{"compound": "Nd2Zn15Ge2", "space_group": "R-3m", "method": "r2SCAN", "resistivity times mean free path along worst axis [×10⁻¹⁶ Ω m²]": 22.7}
{"compound": "CaPt2Si", "space_group": "Pnma", "method": "r2SCAN", "resistivity times mean free path along worst axis [×10⁻¹⁶ Ω m²]": 28.5}
{"compound": "Ba3Ag5", "space_group": "Cmcm", "method": "r2SCAN", "resistivity times mean free path along worst axis [×10⁻¹⁶ Ω m²]": 38.6}
{"compound": "Sr2Au6SiAs", "space_group": "Pmmn", "method": "r2SCAN", "resistivity times mean free path along worst axis [×10⁻¹⁶ Ω m²]": 34.7}
{"compound": "Ni12B5As", "space_group": "Immm", "method": "r2SCAN", "resistivity times mean free path along worst axis [×10⁻¹⁶ Ω m²]": 18.6}
{"compound": "MnPt6Al5", "space_group": "C2/m", "method": "r2SCAN", "resistivity times mean free path along worst axis [×10⁻¹⁶ Ω m²]": 33.4}
{"compound": "Sr3InO", "space_group": "C2/m", "method": "r2SCAN+rVV10", "resistivity times mean free path along worst axis [×10⁻¹⁶ Ω m²]": 70.4}
{"compound": "Mn2Au8Al", "space_group": "C2/m", "method": "r2SCAN", "resistivity times mean free path along worst axis [×10⁻¹⁶ Ω m²]": 27.4}
{"compound": "AuSn2", "space_group": "I4/mcm", "method": "r2SCAN", "resistivity times mean free path along worst axis [×10⁻¹⁶ Ω m²]": 12.4}
{"compound": "ZrCuZn", "space_group": "P63/mmc", "method": "r2SCAN", "resistivity times mean free path along worst axis [×10⁻¹⁶ Ω m²]": 24.3}
{"compound": "Sr2Zn5Ga3", "space_group": "P-4m2", "method": "r2SCAN", "resistivity times mean free path along worst axis [×10⁻¹⁶ Ω m²]": 19.5}
{"compound": "SrNiPdIn5", "space_group": "Imm2", "method": "r2SCAN", "resistivity times mean free path along worst axis [×10⁻¹⁶ Ω m²]": 25.2}